Computed values

| formula | symmetry | method | result |
|---|---|---|---|
| La$_3$IrPd$_2$Sn$_3$ | P$\bar{6}$2m, no. 189 | r²SCAN | shortest Ir–Sn bond length 2.81 Å; shortest Pd–Sn bond length 2.96 Å; shortest La–Pd bond length 3.12 Å |
| Pd$_2$AgTe | Fm$\bar{3}$m, no. 225 | r²SCAN | shortest Pd–Ag bond length 2.84 Å; shortest Pd–Te bond length 2.84 Å |
| Tl2BaCeF8 | Pmmm | r²SCAN | shortest Ce–F bond length 2.21 Å; shortest Ba–F bond length 2.61 Å; shortest Tl–F bond length 2.67 Å |
| Ca3Ag2In9 | Immm | r²SCAN | first-neighbor distance r(In–In) 2.84 Å; shortest Ag–In bond length 2.91 Å; shortest Ca–Ag bond length 3.32 Å; shortest Ca–In bond length 3.38 Å |
| Mg$_{17}$IrZn$_{11}$ | Cm, no. 8 | r²SCAN | shortest Ir–Zn bond length 2.54 Å; first-neighbor distance r(Zn–Zn) 2.58 Å; shortest Mg–Ir bond length 2.75 Å; shortest Mg–Zn bond length 2.76 Å; first-neighbor distance r(Mg–Mg) 2.88 Å |
| NaOs$_2$Br$_8$ | P$\bar{1}$, no. 2 | r2SCAN+rVV10 | first-neighbor distance r(Os–Os) 2.24 Å; shortest Os–Br bond length 2.43 Å; shortest Na–Br bond length 2.96 Å |
| LiPbPuBr$_6$ | P$\bar{3}$1c, no. 163 | r2SCAN+rVV10 | shortest Li–Br bond length 2.73 Å; shortest Pu–Br bond length 2.87 Å; shortest Pb–Br bond length 3.02 Å |
| Tutton salt Rb$_2$Co(SO$_4$)$_2$·6H$_2$O | - | r2SCAN+U | shortest H–O bond length 0.98 Å; shortest S–O bond length 1.48 Å; shortest Co–O bond length 2.06 Å; shortest Rb–O bond length 2.86 Å |
| V$_5$WCr$_4$ | P4/mmm, no. 123 | r²SCAN | shortest V–Cr bond length 2.55 Å; shortest V–W bond length 2.63 Å |
| PuH$_2$CP$_2$O$_6$ | C2/m, no. 12 | r2SCAN+U | shortest H–C bond length 1.10 Å; shortest P–O bond length 1.52 Å; shortest Pu–O bond length 2.29 Å |
| CrCoGaC | P-3m1 | r²SCAN | shortest Co–C bond length 1.91 Å; shortest Cr–C bond length 1.98 Å; shortest Co–Ga bond length 2.57 Å |
| NaTlCaF$_6$ | P4$_2$nm, no. 102 | r²SCAN | shortest Tl–F bond length 2.17 Å; shortest Ca–F bond length 2.24 Å; shortest Na–F bond length 2.26 Å |
| Ca$_3$Ga$_2$As$_4$ | C2/c, no. 15 | r²SCAN | shortest Ga–As bond length 2.44 Å; shortest Ca–As bond length 2.89 Å |
| La$_3$Cu$_3$Au | Imm2, no. 44 | r²SCAN | first-neighbor distance r(Cu–Cu) 2.51 Å; shortest Cu–Au bond length 2.63 Å; shortest La–Cu bond length 3.01 Å; shortest La–Au bond length 3.15 Å |
| Sr$_2$VH$_6$ | Fm$\bar{3}$m, no. 225 | r²SCAN | shortest V–H bond length 1.82 Å; shortest Sr–H bond length 2.72 Å |
| BaCu$_9$Ge$_4$ | I4/mcm, no. 140 | r²SCAN | first-neighbor distance r(Cu–Cu) 2.50 Å; shortest Cu–Ge bond length 2.50 Å; shortest Ba–Ge bond length 3.42 Å |
| TiRhIrCu | F$\bar{4}$3m, no. 216 | r²SCAN | shortest Rh–Cu bond length 2.61 Å; shortest Ti–Ir bond length 2.61 Å; shortest Ti–Rh bond length 2.61 Å |
| SrSnCl$_4$ | I$\bar{4}$m2, no. 119 | r2SCAN+rVV10 | shortest Sn–Cl bond length 2.83 Å; shortest Sr–Cl bond length 2.85 Å |
| Tl$_5$Cu$_{14}$Se$_{10}$ | C2/m, no. 12 | r²SCAN | shortest Cu–Se bond length 2.36 Å; shortest Tl–Se bond length 3.23 Å |
| Ni$_7$SnP$_2$ | I4/mmm, no. 139 | r²SCAN | shortest Ni–P bond length 2.21 Å; shortest Ni–Sn bond length 2.60 Å |
| Ra$_2$YV$_3$O$_8$ | Cmmm, no. 65 | r2SCAN+U | shortest V–O bond length 1.85 Å; shortest Y–O bond length 2.43 Å; shortest Ra–O bond length 2.81 Å |
| Y$_5$ScAu$_6$ | Immm, no. 71 | r²SCAN | shortest Sc–Au bond length 2.95 Å; shortest Y–Au bond length 3.03 Å |
| Sr$_2$Sn(OH)$_8$ | P2$_1$/c, no. 14 | r²SCAN | shortest O–H bond length 0.96 Å; shortest Sn–O bond length 2.06 Å; shortest Sr–O bond length 2.49 Å |
| GdSeS | P2$_1$/c, no. 14 | r²SCAN | first-neighbor distance r(Se–Se) 2.48 Å; shortest Gd–S bond length 2.80 Å |
| K$_3$Tl$_2$AcO$_6$ | C2/m, no. 12 | r²SCAN | shortest Tl–O bond length 2.29 Å; shortest Ac–O bond length 2.50 Å; shortest K–O bond length 2.60 Å |
| Ti$_2$OsPdSb$_2$ | I$\bar{4}$2d, no. 122 | r²SCAN | shortest Ti–Os bond length 2.63 Å; shortest Os–Sb bond length 2.67 Å; shortest Pd–Sb bond length 2.67 Å |
| Rb$_3$NaCe$_2$S$_6$ | C2/m, no. 12 | r2SCAN+rVV10 | shortest Ce–S bond length 2.74 Å; shortest Na–S bond length 2.93 Å; shortest Rb–S bond length 3.22 Å |
| MgC20N2F28 | P-1 | r2SCAN+rVV10 | shortest C–F bond length 1.32 Å; shortest C–N bond length 1.40 Å; shortest Mg–N bond length 2.00 Å |
| Cr$_2$CoRh | I4/mmm, no. 139 | r²SCAN | shortest Co–Rh bond length 2.59 Å; first-neighbor distance r(Cr–Cr) 2.59 Å |
| K$_2$IrBr$_2$Cl$_4$ | I4/mmm, no. 139 | r2SCAN+rVV10 | shortest Ir–Cl bond length 2.33 Å; shortest Ir–Br bond length 2.46 Å; shortest K–Br bond length 3.46 Å |
| HfZrPd$_2$Sn$_2$ | Pm, no. 6 | r²SCAN | shortest Hf–Pd bond length 2.73 Å; shortest Pd–Sn bond length 2.73 Å; shortest Zr–Pd bond length 2.75 Å |
| C$_{10}$H$_{13}$ClO$_2$ | P2$_1$, no. 4 | r2SCAN+rVV10 | shortest C–H bond length 1.08 Å; shortest C–O bond length 1.35 Å; first-neighbor distance r(C–C) 1.39 Å; shortest C–Cl bond length 1.74 Å |